{"formula": "MoO(NH)(OH)* dissociation to MoO(OH)* + NH* on β-Mo2N(001) (Mo/N termination)", "xc": "rev-vdW-DF2", "d_TS(Mo-N), breaking bond [Å]": 2.73, "rigid-slab imaginary frequency at the first-order saddle point, given as a positive number [cm⁻¹]": 92, "q_Bader(ads) at the TS [e]": -1.42, "E_ZPE(TS) − E_ZPE(IS) [eV]": -0.02}